Calculated properties

Formula  Symmetry  Method  Result
cubic Ni₃GaH  Pm3̄m  DFT (r2SCAN)  mean atomic volume 9.2 Å^3/atom
Mg2SnO4  Cmmm  DFT (r2SCAN)  incompressibility 114 GPa